Simulation summary

RuPtNi2Si4 in #6, superlattice with a 2 + 2 repeat / DFT-PBE / formation energy per atom: -0.6 eV atom⁻¹
GeSiCSn in #156 / PET-MAD-S 1.6 (machine-learned potential) / formation energy per atom: 0.4 eV atom⁻¹
Y2MnNiCo2 in #51, superlattice with a 1 + 1 repeat / DFT-PBEsol / formation energy per atom: -0.2 eV atom⁻¹
La3Sc in #44 / MACE-MPA-0 (machine-learned potential) / formation energy per atom: 0.1 eV atom⁻¹
La2Bi in I4/mmm / PET-OMAD-S (machine-learned potential) / formation energy per atom: -0.7 eV atom⁻¹
CsKSn2P2 in P3m1, 2 + 2 superlattice / DFT-r2SCAN / formation energy per atom: -0.4 eV atom⁻¹
PdNiSiGe in P21, 2 + 2 superlattice / SCAN (remark: doubtful: it includes the strain energy of another functional's geometry) / formation energy per atom: -0.4 eV atom⁻¹
CuPt-ordered InGaSb2 in R3m / DFT (LDA) (remark: doubtful: it includes the strain energy of another functional's geometry) / formation energy per atom: -0.1 eV atom⁻¹